Calculated properties

Compound  Space group  Theory  Remark  Result
BeMg2Zn2Te5  R3m  PET-OMat-S (machine-learned potential)  without LO-TO splitting  top optical phonon 462 cm⁻¹
LiLa2AuO2Se2  P-4m2  DFT-PBEsol  -  volume 18.6 Å³ per atom